DFT results

| Crystal | Case | Method | Remark | Result |
|---|---|---|---|---|
| amorphous multicomponent oxide with In, Ga and Zn cations in a mole ratio of 2:1:3 | O atom (bonded to 1 In and 3 Zn; 3.58 Å from the defect) at interstitial H (charge +1; as a hydroxyl; nearest metals Zn at 2.4 Å, Zn at 2.5 Å, Zn at 2.6 Å, Ga at 2.9 Å and Zn at 3.2 Å) | HSE06 on r²SCAN geometries | such values missed their lab check; a learned potential made the glass; includes a lasting rearrangement of the glass | quadrupole coupling C_Q of ¹⁷O -1.83 MHz |
| amorphous In-Zn-O with In:Zn = 5:1 | O atom (bonded to 4 In; 2.61 Å from the defect) at an O vacancy (charge +2; the missing O was bonded to 3 In; nearest metals In at 2.3 Å, In at 2.5 Å, In at 2.8 Å, In at 3.2 Å and In at 3.2 Å) | LAK on r²SCAN geometries | such values missed their lab check; a learned potential made the glass; the sign means little, as η is near 1 | quadrupole coupling C_Q of ¹⁷O -3.20 MHz |
| amorphous Ga-Zn-O with Ga:Zn = 1:5 | O atom (bonded to 1 Ga and 3 Zn; 3.65 Å from the defect) at interstitial H (charge +1; as a hydroxyl; nearest metals Zn at 2.5 Å, Zn at 2.6 Å, Zn at 2.6 Å, Zn at 2.7 Å and Zn at 2.7 Å) | LAK on r²SCAN geometries | such values missed their lab check; a learned potential made the glass; includes a lasting rearrangement of the glass | quadrupole coupling C_Q of ¹⁷O 2.95 MHz |
| amorphous In-Ga-O with In:Ga = 3:1 | O atom (bonded to 2 In and 1 Ga at 1.82 to 2.14 Å), quenched sample no. 5, free of defects | r²SCAN with semicore states | such values missed their lab check; a learned potential made the glass | quadrupole coupling C_Q of ¹⁷O 3.95 MHz |
| amorphous InGaZnO<sub>4</sub> | O atom (bonded to 2 In and 1 Ga; 3.07 Å from the defect) at an O vacancy with one H 3.4 Å away (charge -1; as H on metal; the missing O was bonded to 3 In and 1 Ga; the metals nearest to the vacant site are Ga at 1.5 Å, Zn at 1.9 Å, Ga at 2.2 Å, Zn at 3.2 Å and Ga at 3.3 Å) | LAK on r²SCAN geometries | such values missed their lab check; a learned potential made the glass; metals trap two of the electrons, and in HSE06 such forms are almost never as stable as charge +1 | quadrupole coupling C_Q of ¹⁷O -5.10 MHz |
| amorphous In-Zn-O with In:Zn = 1:1 | O atom (bonded to 2 In and 2 Zn at 2.00 to 2.20 Å), quenched sample no. 7, free of defects | r²SCAN with semicore states | such values missed their lab check; a learned potential made the glass | quadrupole coupling C_Q of ¹⁷O -1.02 MHz |
| amorphous Ga-Zn-O with Ga:Zn = 1:1 | O atom (bonded to 2 Ga and 1 Zn; 3.19 Å from the defect) at an O vacancy holding one H (charge -1; as H on metal; the missing O was bonded to 2 Ga and 1 Zn; nearest metals Ga at 1.9 Å, Zn at 2.1 Å, Ga at 2.6 Å, Zn at 3.0 Å and Zn at 3.1 Å) | HSE06 on r²SCAN geometries | such values missed their lab check; a learned potential made the glass; metals trap two of the electrons | quadrupole coupling C_Q of ¹⁷O 4.79 MHz |
| amorphous In-Zn-O with In:Zn = 1:2 | O atom (bonded to 1 In and 3 Zn; 3.48 Å from the defect) at an O vacancy holding one H (charge -1; as H on metal; the missing O was bonded to 4 Zn; nearest metals Zn at 1.7 Å, Zn at 1.7 Å, Zn at 1.9 Å, Zn at 2.3 Å and Zn at 3.2 Å) | LAK on r²SCAN geometries | such values missed their lab check; a learned potential made the glass; it may ionize in a larger cell; metals trap two of the electrons, and in HSE06 such forms are almost never as stable as charge +1 | quadrupole coupling C_Q of ¹⁷O 4.52 MHz |
| amorphous In-Zn oxide (In:Zn = 1:3) | O atom (bonded to 2 In and 2 Zn; 2.19 Å from the defect) at an O vacancy (charge +2; the missing O was bonded to 1 In and 2 Zn; nearest metals Zn at 2.2 Å, In at 2.2 Å, Zn at 2.2 Å, Zn at 2.5 Å and Zn at 2.8 Å) | HSE06 on r²SCAN geometries | such values missed their lab check; a learned potential made the glass | quadrupole coupling C_Q of ¹⁷O 2.31 MHz |
| amorphous multicomponent oxide with In, Ga and Zn cations in a mole ratio of 1:1:2 | O atom (bonded to 2 In and 2 Zn; 3.69 Å from the defect) at an O vacancy with one H 2.1 Å away (charge -1; as H on metal; the missing O was bonded to 2 Ga and 1 Zn; the metals nearest to the vacant site are Ga at 1.4 Å, Ga at 1.4 Å, Zn at 2.1 Å, In at 3.1 Å and Zn at 3.1 Å) | HSE06 on r²SCAN geometries | such values missed their lab check; a learned potential made the glass; metals trap two of the electrons, and in HSE06 such forms are almost never as stable as charge +1 | quadrupole coupling C_Q of ¹⁷O -2.84 MHz |
| amorphous multicomponent oxide with In, Ga and Zn cations in a mole ratio of 1:1:4 | O atom (bonded to 2 In and 2 Zn; 2.88 Å from the defect) at an O vacancy holding one H (charge -1; as H on metal; the missing O was bonded to 1 Ga and 2 Zn; nearest metals Ga at 1.6 Å, Zn at 1.7 Å, Zn at 2.3 Å, Zn at 3.1 Å and Zn at 3.2 Å) | HSE06 on r²SCAN geometries | such values missed their lab check; a learned potential made the glass; metals trap two of the electrons, and in HSE06 such forms are almost never as stable as charge +1 | quadrupole coupling C_Q of ¹⁷O 1.28 MHz |
| amorphous In-Ga-O with In:Ga = 1:5 | O atom (neighbours Ga at 1.82 Å (which has 4 O), Ga at 1.89 Å (5 O), Ga at 1.89 Å (4 O); 3.89 Å from the defect) at interstitial H (charge -1; as H on metal; nearest metals Ga at 1.6 Å, Ga at 2.3 Å, Ga at 2.4 Å, Ga at 2.9 Å and In at 3.2 Å) | LAK on r²SCAN geometries | such values missed their lab check; a learned potential made the glass; usually not the lowest form at this charge | quadrupole coupling C_Q of ¹⁷O 5.37 MHz; field-gradient asymmetry η 0.39 |